K4AgCl5 (R-3m)
functional: PBEsol0
remark: without LO-TO splitting
ω_max(Γ): 214 cm^-1

Na3LiSe2 (P-4m2)
functional: r2SCAN meta-GGA
m_e*: 0.27 m₀